DFT results

HSE12s predicts that TaPd in P4/nmm has a density of states within about 0.4 eV of the Fermi level of 0.426 states/eV per atom.

r²SCAN gives TiNb2Sb in P4_2/mmc a density of states within about 0.4 eV of the Fermi level of 1.014 states/eV per atom.

r²SCAN+rVV10 predicts that CuNiAl4Ru4 in P4/m has a density of states within about 0.4 eV of the Fermi level of 0.682 states/eV per atom.

GAM predicts that HfZr5In6 in Immm has a density of states within about 0.4 eV of the Fermi level of 0.750 states/eV per atom.

TASK predicts that Y3Rh4In7 in P-1 has a density of states within about 0.4 eV of the Fermi level of 0.481 states/eV per atom.

TASK predicts that VCoSi in Pnma has a density of states within about 0.4 eV of the Fermi level of 0.570 states/eV per atom.

r²SCAN-L predicts that Cd substituting for Al (site 2 of 2) in Ti5Ru8Al3 in P2/m (1 in 6) has a density of states within about 0.4 eV of the Fermi level of 0.478 states/eV per atom.

GGA-PBEsol predicts that Ti6Mo2AlCo3 in Cmmm has a density of states within about 0.4 eV of the Fermi level of 0.819 states/eV per atom, a spin polarisation near the Fermi level of 4.54 %, a largest spin moment on one atom of 0.392 μB and an energy of mixing from Ti3MoAl2 and Ti3MoCo2 in the Cmmm structure of 43.51 meV/atom.

LDA gives TiV3 in Fm-3m a density of states within about 0.4 eV of the Fermi level of 1.835 states/eV per atom.

GGA-PBEsol gives the V_Ti[0] defect in a sheet of Ti2ZrMoSe8 (24-atom cell) a density of states within about 0.4 eV of the Fermi level of 0.411 states/eV per atom, a net spin moment of the cell of 0.000 μB and a largest spin moment on one atom of 0.000 μB.

GGA-PBEsol gives Sr2FePbO6 in P2_1/c (remark: not the ground state) a density of states within about 0.4 eV of the Fermi level of 0.279 states/eV per atom, a spin polarisation near the Fermi level of -46.35 % and a largest spin moment on one atom of 2.454 μB.

HSEsol gives the Co_Pt defect in Fe4Pt in I4/m (1 in 5) a density of states within about 0.4 eV of the Fermi level of 0.312 states/eV per atom, a spin polarisation near the Fermi level of -27.72 %, a net spin moment of the cell of 63.13 μB and a largest spin moment on one atom of 3.154 μB.

GGA-PBEsol predicts that the P_N defect (next to 1 Y and 5 Zr) in YZr2N3 in I4/mmm (1 in 15) has a density of states within about 0.4 eV of the Fermi level of 0.265 states/eV per atom.

LDA predicts that BaNb7O9 in P4/mmm has a density of states within about 0.4 eV of the Fermi level of 0.283 states/eV per atom.

LDA gives the Co_Ni[0] defect (site 5 of 5) in Co3Ni5 in Pmm2 (32-atom cell) a density of states within about 0.4 eV of the Fermi level of 1.263 states/eV per atom, a spin polarisation near the Fermi level of -60.28 %, a net spin moment of the cell of 32.88 μB and a largest spin moment on one atom of 1.628 μB.

MVS gives the N_i[0] defect in Ti2CrCN2 in Immm (30-atom cell) a density of states within about 0.4 eV of the Fermi level of 0.261 states/eV per atom, a spin polarisation near the Fermi level of -13.28 %, a net spin moment of the cell of 11.23 μB and a largest spin moment on one atom of 2.532 μB.

SOGGA predicts that Au substituting for Zn (5-fold site) in CaPdZn2Ge in C2 (1 in 10) (remark: doubtful: the cells may differ in a second way, such as a distortion that only some of them made, so their differences needn't come from the stated change) has a density of states within about 0.4 eV of the Fermi level of 0.425 states/eV per atom.

r²SCAN+rVV10 predicts that Co substituting for Pd in PtPdNi6 in P4/mmm (1 in 4) has a density of states within about 0.4 eV of the Fermi level of 1.061 states/eV per atom, a spin polarisation near the Fermi level of -71.24 %, a net spin moment of the cell of 23.57 μB and a largest spin moment on one atom of 2.009 μB.

HSE gives Ba2MgAu3Zn4 in P-4m2 a density of states within about 0.4 eV of the Fermi level of 0.468 states/eV per atom.

vdW-DF-cx gives Ca2Pt3CuAs4 in P-4m2 a density of states within about 0.4 eV of the Fermi level of 0.349 states/eV per atom.

vdW-DF3-opt2 gives ZnGeTe in P3m1 a density of states within about 0.4 eV of the Fermi level of 0.377 states/eV per atom.

MS1 predicts that Sr3Mg2 in P4/mbm has a density of states within about 0.4 eV of the Fermi level of 1.040 states/eV per atom.

HSE predicts that the V_Si[0] defect (site 2 of 5) in GeSi8C3 in Pmm2 (48-atom cell) has a density of states within about 0.4 eV of the Fermi level of 0.126 states/eV per atom.

LDA predicts that Ag substituting for Cu in MoNiCuAl in P4mm (25% Ag) has a density of states within about 0.4 eV of the Fermi level of 0.574 states/eV per atom.